Q: What does r2SCAN+rVV10 give for ZrO2:La (12.5 cat%) in the monoclinic P21/c phase with compensating V_O on 3.12% of sites (epitaxially strained to the (111) plane of the polar phase at +2% biaxial strain, in its own lowest-energy orientation, single Zr28La4O62 SQS) (remark: not checked against measurements)?
A: The smallest pseudocubic lattice constant is 5.084 Å, the median of the three pseudocubic lattice parameters is 5.200 Å and the longest pseudocubic axis is 5.384 Å.

Task: estimate the PBE0-D3(BJ)//ωB97X-D3(BJ) result for the gas-phase protolysis Ru(EtCp)2 + HI → Ru(EtCp)I + EtCpH (EtCpH: 1-ethylcyclopentadiene) (remark: the same calculation in ωB97M-V missed its lab check on activation energies; the saddle lies below the separated products).
Answer: 298 K activation enthalpy for the singlet channel measured from the separated-reactant asymptote 92.7 kJ mol⁻¹

Task: estimate the r2SCAN-D4//ωB97X-D3(BJ) result for the gas-phase dissociative electron attachment e⁻ + SnH3(SiMe3) → SnH2(SiMe3)⁻ + H (remark: not checked against measurements).
Answer: thermochemical threshold at 0 K 1.19 eV

Q: What does r2SCAN meta-GGA give for an O atom (bonded to 3 In and 1 Zn; 2.42 Å from the defect) at an O vacancy (charge 0; the missing O was bonded to 2 In and 2 Zn; nearest metals In at 1.5 Å, Zn at 1.9 Å, In at 2.6 Å, Zn at 3.0 Å and Zn at 3.0 Å) in amorphous In-Zn oxide (In:Zn = 1:2) (remark: not checked against measurements; a learned potential made the glass; with the core hole its sign may differ)?
A: The initial-state O 1s core-level shift (CLS) from the mean O binding energy in the defect-free film is 0.33 eV and the initial-state contribution to the O 1s binding energy shift, referenced to the same atom with no defect present is 0.34 eV.

Task: estimate the PBE0-D3(BJ)/SMD//B3LYP-D4 result for the aqueous cleavage of the Si-O bond of Si(OH)3-OGe(OH)3 (a cluster model of SiGe's oxide) by water (helped by H3PO4) (associative attack at 1 molar etchant, with 3 more water molecules included explicitly) (remark: this method missed its lab check).
Answer: G_rel of the reactant complex (RC) at 25 °C, with the infinitely separated reactants set to zero 4.4 kJ mol⁻¹, Gibbs energy change from the separated reactants to the first intermediate (adduct) at 25 °C 57.8 kJ mol⁻¹, Gibbs free energy change from the isolated reactants to the second transition state (involving 2 H transfers) at 25 °C 66.0 kJ mol⁻¹, ΔG(separated reactants → adduct Int2) at 25 °C 64.2 kJ mol⁻¹, ΔG(TS3, H transfer) vs. separated reactants at 25 °C 62.1 kJ mol⁻¹ and ΔG(separated reactants → adduct IM3) at 25 °C 62.1 kJ mol⁻¹

Task: estimate the LAK + Landauer transport result for oxygen in the core of the Σ = 19 (116)[1-10] symmetric tilt CSL boundary in bcc molybdenum (interstitial dopant, areal concentration 1.63×10¹⁸ m⁻²) (remark: the same calculation in r2SCAN missed its lab check on pure metals' clean boundaries; may not be converged).
Answer: excess specific resistance relative to the clean boundary 0.071 fΩ m², area-specific resistance 0.968 fΩ m², mean electron reflectivity 53.5 % and specific Landauer conductance (per unit area) 0.5529 ×10¹⁵ S/m²

Task: estimate the PBE0-D3(BJ)//ωB97X-D3(BJ) result for the gas-phase dissociative ionization e⁻ + HfCl3(OEt) → HfCl3⁺ + OEt + 2 e⁻ (remark: not checked against measurements; a structure keeps a stray imaginary mode).
Answer: thermochemical threshold at 0 K 12.93 eV

Q: What does rev-vdW-DF2 give for NiH(tmeda)Cl adsorbed on Al/Ni-terminated NiAl(110) (tmeda: tetramethylethylenediamine)?
A: The C–C bond length in the adsorbate is 1.51 Å, the d(Ni–Cl) in the adsorbate is 2.34 Å and the d(Ni–H) in the adsorbate is 1.56 Å.

Q: What does a mean-field microkinetic model on optB88-vdW//rev-vdW-DF2 (worse than guessing on published processes) give for thermal ALD of IrSi on Si-terminated IrSi(011) (b < a < c setting) using Ir(acac)3 followed by Si2H6 (doses: 10 Pa for 2 s then 100 Pa for 10 s, with 5 s purges, acac: acetylacetonate) (remark: this model missed its lab check; growth from the precursor alone may be false; the model has no sink for the precursor's carbon, so any that stays limits growth; no growth of IrSi, with solid SiO2 favoured; that may be false, as this functional puts deposition too far uphill)?
A: The net Ir deposition per ALD cycle at 300 °C is 0.085 atoms/nm² and the net Si deposition per ALD cycle at 300 °C is 0.14 atoms/nm².

Q: What does r2SCAN-D4//PBE0-D3(BJ) give for the gas-phase reaction Pb(OtBu)2 → Pb(OH)(OtBu) + Me2C=CH2 (remark: not checked against measurements)?
A: The one-step enthalpic barrier at 298 K is 218.6 kJ mol⁻¹.

Q: What does ωB97M-V//ωB97X-D3(BJ) give for the gas-phase dissociation CHF2CF2CHF2⁺ → CHF2CF2CHF + F⁺ (parent molecule: 1,1,2,2,3,3-hexafluoropropane) (remark: not checked against measurements)?
A: The 0 K dissociation energy is 11.00 eV.

Q: What does HSE06 hybrid DFT give for a platinum atom occupying a gallium lattice site in InGaZnO4 in P2/m (cation-ordered cell, M = 1 μB at charge +2, M = 0 μB at charge +1) (remark: such values missed their lab check)?
A: The PL FWHM (0 K, electron capture, initial charge +2) is 0.47 eV.

Q: What does PBEsol + Landauer transport give for the Al-decorated (21-31) twin boundary of hcp-Ru (sitting substitutionally on Ru positions, solute excess counted as 3.21 solute atoms per nm²) (remark: the same calculation in r2SCAN missed its lab check on pure metals' clean boundaries; may not be converged)?
A: The excess specific resistance relative to the clean boundary is 0.177 fΩ m², the area-specific resistance is 0.943 fΩ m², the mean electron reflectivity is 58.7 % and the specific Landauer conductance (per unit area) is 0.6223 ×10¹⁵ S/m².

Q: What does HSE06 hybrid DFT give for Pb on Si's site in α-quartz SiO2 in P3221 (charge +1, spin 1/2, about C1 symmetry, nucleus: O with 1 Si at 1.70 Å and 1 Pb at 2.21 Å, with the most spin) (remark: HSE06, which gave the structure, may spread the hole too far)?
A: The smallest-magnitude principal value of the ¹⁷O hyperfine tensor is 76.4 MHz, the ¹⁷O HFC principal value Aii (second largest in magnitude) is 81.8 MHz, the ¹⁷O HFC principal value Aii (greatest in magnitude) is -297 MHz and the A_iso^core(¹⁷O) is 107 MHz.

Task: estimate the rev-vdW-DF2 result for Cu_3 cluster on the bare buckled-dimer Si(100) surface in its p(2×2) cell (most stable configuration found, no reaction with the surface) (remark: the same calculation in r2SCAN+rVV10 missed its lab check; may include a change of the surface itself; an atom lies within the surface).
Answer: dissociation energy for loss of one atom as an isolated adatom 0.47 eV

Q: What does transition-state theory with Eckart tunneling on ωB97M-V//ωB97X-D3(BJ) give for the homogeneous gas reaction in which WCl5 and SiH(CH3)3 swap ligands to yield WHCl4 and SiCl(CH3)3 (remark: not checked against measurements; strong spin-orbit coupling is left out)?
A: The base-10 logarithm of the limiting high-pressure rate constant k∞ in cm³ molecule⁻¹ s⁻¹ at 100 °C is -18.1, the base-10 logarithm of the limiting high-pressure rate constant k∞ in cm³ molecule⁻¹ s⁻¹ at 200 °C is -17.4, the base-10 logarithm of the limiting high-pressure rate constant k∞ in cm³ molecule⁻¹ s⁻¹ at 300 °C is -16.9 and the base-10 logarithm of the limiting high-pressure rate constant k∞ in cm³ molecule⁻¹ s⁻¹ at 400 °C is -16.6.